- Ta₉Ni₂S₆ (P-62m), at the r2SCAN equilibrium geometry: r²SCAN + Boltzmann transport with a constant mean free path (remark: this method missed its lab check; so anisotropic that a polycrystal's value can lie far from the mean) apparent Hall density at T = 295 K based on the magnitude of the average R_H 0.596 ×10²² cm⁻³, μ_H/λ at 295 K (mean free path λ in nm) 1.99 cm2/V·s
- Ir₃ScSi₇ (R-3c), at the r2SCAN equilibrium geometry: HSE06 + Boltzmann transport with a constant mean free path (remark: the same calculation in r2SCAN missed its lab check; its Fermi surface is small, so slight doping could change this greatly; the mean Hall coefficient's sign depends on the scattering that is assumed) apparent Hall density at T = 295 K based on the magnitude of the average R_H 0.0354 ×10²² cm⁻³, μ_H/λ at 295 K (mean free path λ in nm) 1.19 cm2/V·s
- La3TlC (Pm-3m), r2SCAN structure: PBEsol + Boltzmann transport with a constant mean free path (remark: the same calculation in r2SCAN missed its lab check) apparent Hall density at T = 295 K based on the magnitude of the average R_H 1.26 ×10²² cm⁻³, μ_H/λ at 295 K (mean free path λ in nm) 2.00 cm2/V·s
- In₂Au₂Sr (Pnma), r2SCAN cell and atomic positions, with c > a > b: LAK + Boltzmann transport with a constant mean free path (remark: the same calculation in r2SCAN missed its lab check) apparent Hall density at T = 295 K based on the magnitude of the average R_H 10.7 ×10²² cm⁻³, μ_H/λ at 295 K (mean free path λ in nm) 0.279 cm2/V·s
- RuAl2 (I4/mmm), r2SCAN structure: r²SCAN + SOC + Boltzmann transport with a constant mean free path (remark: the same calculation in r2SCAN missed its lab check; its Fermi surface is small, so slight doping could change this greatly; it has a gap, or nearly one, in some functional, so may be no metal) apparent Hall density at T = 295 K based on the magnitude of the average R_H 0.0233 ×10²² cm⁻³, μ_H/λ at 295 K (mean free path λ in nm) 6.34 cm2/V·s
- Pd2Tl (Pnma), r2SCAN structure, axes b < a < c: r²SCAN + SOC + Boltzmann transport with a constant mean free path (remark: the same calculation in r2SCAN missed its lab check; so anisotropic that a polycrystal's value can lie far from the mean) apparent Hall density at T = 295 K based on the magnitude of the average R_H 3.46 ×10²² cm⁻³, μ_H/λ at 295 K (mean free path λ in nm) 1.20 cm2/V·s
- BaPd2Bi2 (P21/m), r2SCAN structure, axes b < a < c: HSE06 + Boltzmann transport with a constant mean free path (remark: the same calculation in r2SCAN missed its lab check; without dispersion, so weakly bound layers or chains may lie too far apart; so anisotropic that a polycrystal's value can lie far from the mean) apparent Hall density at T = 295 K based on the magnitude of the average R_H 9.64 ×10²² cm⁻³, μ_H/λ at 295 K (mean free path λ in nm) 0.339 cm2/V·s
- In₃Te₄ (R-3m), at the r2SCAN equilibrium geometry: r²SCAN + Boltzmann transport with a constant mean free path (remark: this method missed its lab check; without dispersion, so weakly bound layers or chains may lie too far apart; so anisotropic that a polycrystal's value can lie far from the mean) apparent Hall density at T = 295 K based on the magnitude of the average R_H 0.243 ×10²² cm⁻³, μ_H/λ at 295 K (mean free path λ in nm) 6.05 cm2/V·s
- Co₂YB₂ (I4/mmm), at the r2SCAN equilibrium geometry: HSE06 + Boltzmann transport with a constant mean free path (remark: the same calculation in r2SCAN missed its lab check) apparent Hall density at T = 295 K based on the magnitude of the average R_H 3.32 ×10²² cm⁻³, μ_H/λ at 295 K (mean free path λ in nm) 1.24 cm2/V·s
- In₂Ir (Fddd), crystal structure from r²SCAN, cell edges a, b, c in order of increasing length: HSE06 + Boltzmann transport with a constant mean free path (remark: the same calculation in r2SCAN missed its lab check) apparent Hall density at T = 295 K based on the magnitude of the average R_H 5.73 ×10²² cm⁻³, μ_H/λ at 295 K (mean free path λ in nm) 0.759 cm2/V·s
- Cu₄Sc₃Ge₄ (Immm), crystal structure from r²SCAN, cell edges a, b, c in order of increasing length: r²SCAN + SOC + Boltzmann transport with a constant mean free path (remark: the same calculation in r2SCAN missed its lab check; so anisotropic that a polycrystal's value can lie far from the mean) apparent Hall density at T = 295 K based on the magnitude of the average R_H 0.749 ×10²² cm⁻³, μ_H/λ at 295 K (mean free path λ in nm) 2.81 cm2/V·s
- Sn₂Ag₂Ba (I4/mmm), at the r2SCAN equilibrium geometry: r²SCAN + Boltzmann transport with a constant mean free path (remark: this method missed its lab check; the bands' parts of the mean Hall coefficient nearly cancel, so unequal scattering could change even its sign) apparent Hall density at T = 295 K based on the magnitude of the average R_H 14.3 ×10²² cm⁻³, μ_H/λ at 295 K (mean free path λ in nm) 0.262 cm2/V·s
- Sr2Bi3 (Pnna), r2SCAN structure, axes c < b < a: PBEsol + Boltzmann transport with a constant mean free path (remark: the same calculation in r2SCAN missed its lab check; without dispersion, so weakly bound layers or chains may lie too far apart; so anisotropic that a polycrystal's value can lie far from the mean) apparent Hall density at T = 295 K based on the magnitude of the average R_H 0.822 ×10²² cm⁻³, μ_H/λ at 295 K (mean free path λ in nm) 1.81 cm2/V·s
- BaGe3 (P63/mmc), r2SCAN structure: PBEsol + Boltzmann transport with a constant mean free path (remark: the same calculation in r2SCAN missed its lab check; so anisotropic that a polycrystal's value can lie far from the mean) apparent Hall density at T = 295 K based on the magnitude of the average R_H 0.741 ×10²² cm⁻³, μ_H/λ at 295 K (mean free path λ in nm) 4.82 cm2/V·s
- TiS (P-6m2), at the r2SCAN equilibrium geometry: r²SCAN + Boltzmann transport with a constant mean free path (remark: this method missed its lab check) apparent Hall density at T = 295 K based on the magnitude of the average R_H 0.218 ×10²² cm⁻³, μ_H/λ at 295 K (mean free path λ in nm) 3.31 cm2/V·s
- Zn₃Lu (Pnma), r2SCAN cell and atomic positions, with c > a > b: HSE06 + Boltzmann transport with a constant mean free path (remark: the same calculation in r2SCAN missed its lab check) apparent Hall density at T = 295 K based on the magnitude of the average R_H 2.78 ×10²² cm⁻³, μ_H/λ at 295 K (mean free path λ in nm) 1.37 cm2/V·s
- ZnPd₂ (Pnma), r2SCAN cell and atomic positions, with c > a > b: HSE06 + Boltzmann transport with a constant mean free path (remark: the same calculation in r2SCAN missed its lab check) apparent Hall density at T = 295 K based on the magnitude of the average R_H 2.17 ×10²² cm⁻³, μ_H/λ at 295 K (mean free path λ in nm) 1.59 cm2/V·s
- Au₄Sc (I4/m), at the r2SCAN equilibrium geometry: r²SCAN + Boltzmann transport with a constant mean free path (remark: this method missed its lab check) apparent Hall density at T = 295 K based on the magnitude of the average R_H 2.24 ×10²² cm⁻³, μ_H/λ at 295 K (mean free path λ in nm) 1.67 cm2/V·s
- In₂RhLi (Fm-3m), at the r2SCAN equilibrium geometry: r²SCAN + Boltzmann transport with a constant mean free path (remark: this method missed its lab check) apparent Hall density at T = 295 K based on the magnitude of the average R_H 8.01 ×10²² cm⁻³, μ_H/λ at 295 K (mean free path λ in nm) 0.822 cm2/V·s
- Sn₅Na (P-42₁m), at the r2SCAN equilibrium geometry: PBEsol + Boltzmann transport with a constant mean free path (remark: the same calculation in r2SCAN missed its lab check; so anisotropic that a polycrystal's value can lie far from the mean) apparent Hall density at T = 295 K based on the magnitude of the average R_H 0.550 ×10²² cm⁻³, μ_H/λ at 295 K (mean free path λ in nm) 3.95 cm2/V·s
- Ir₂Ca₂Si (C2/c), r2SCAN-optimized geometry with lattice parameters b < c < a: PBEsol + Boltzmann transport with a constant mean free path (remark: the same calculation in r2SCAN missed its lab check; so anisotropic that a polycrystal's value can lie far from the mean) apparent Hall density at T = 295 K based on the magnitude of the average R_H 1.19 ×10²² cm⁻³, μ_H/λ at 295 K (mean free path λ in nm) 1.36 cm2/V·s
- Pd₂LuSi (Pnma), r2SCAN-relaxed structure, c < b < a: PBEsol + Boltzmann transport with a constant mean free path (remark: the same calculation in r2SCAN missed its lab check; so anisotropic that a polycrystal's value can lie far from the mean) apparent Hall density at T = 295 K based on the magnitude of the average R_H 1.27 ×10²² cm⁻³, μ_H/λ at 295 K (mean free path λ in nm) 1.74 cm2/V·s
- NaPt3B (P6/mmm), r2SCAN structure: r²SCAN + SOC + Boltzmann transport with a constant mean free path (remark: the same calculation in r2SCAN missed its lab check) apparent Hall density at T = 295 K based on the magnitude of the average R_H 15.4 ×10²² cm⁻³, μ_H/λ at 295 K (mean free path λ in nm) 0.291 cm2/V·s
- hexagonal BaTiS3 (P63/mmc), r2SCAN structure: r²SCAN + Boltzmann transport with a constant mean free path (remark: this method missed its lab check; its Fermi surface is small, so slight doping could change this greatly; it has a gap, or nearly one, in some functional, so may be no metal; may not be converged; the bands' parts of the mean Hall coefficient nearly cancel, so unequal scattering could change even its sign) apparent Hall density at T = 295 K based on the magnitude of the average R_H 0.447 ×10²² cm⁻³, μ_H/λ at 295 K (mean free path λ in nm) 0.333 cm2/V·s